HSE06 hybrid DFT gives Ca3STe2 (P-3m1, #164) a theoretical maximum gap around the Fermi energy of 2.086 eV and a theoretical HOMO-LUMO gap of 2.086 eV.